Calculated properties

Task: estimate the r²SCAN+U and HSE06 result for FeCrO3 (R-3, No. 148).
Answer: highest longitudinal-optic (LO) polar mode frequency 702 1/cm

Q: What does r²SCAN+U and HSE06 give for MgHfV2O6 (P1, No. 1)?
A: The highest longitudinal-optic (LO) polar mode frequency is 764 1/cm.

Task: estimate the r²SCAN+U+rVV10 and HSE06 result for CoCl2·2H2O (C2/m) (remark: has imaginary modes).
Answer: highest longitudinal-optic (LO) polar mode frequency 3650 1/cm

Q: What does r²SCAN+U and HSE06 give for GdCr3(BO3)4 (R32, No. 155)?
A: The highest longitudinal-optic (LO) polar mode frequency is 1449 1/cm.

Task: estimate the r²SCAN and r²SCAN+rVV10 result for B2 CsBr.
Answer: highest longitudinal-optic (LO) polar mode frequency 116 1/cm
When it is measured, the zone-centre LO phonon is 112 cm⁻¹ (infrared reflectivity oscillator fit).

Task: estimate the r²SCAN and r²SCAN+rVV10 result for SrBi2Ta2O9 (Cmc21).
Answer: highest longitudinal-optic (LO) polar mode frequency 950 1/cm

Q: What does r²SCAN and r²SCAN+rVV10 give for Ba4As2S (I-42d, No. 122)?
A: The highest longitudinal-optic (LO) polar mode frequency is 207 1/cm.

Q: What does r²SCAN give for PbUO4 (Pbcm, No. 57)?
A: The highest longitudinal-optic (LO) polar mode frequency is 793 1/cm.